Q: What does DFT (r2SCAN) give for Co diffusing along the (202̄1)[12̄10] STGB of hcp Ru (remark: this method missed its lab check)?
A: The migration energy of the Co–vacancy pair on Ru sites along [12̄10] is 1.28 eV and the migration energy of the Co–vacancy pair on Ru sites along [101̄4̄] is 2.45 eV.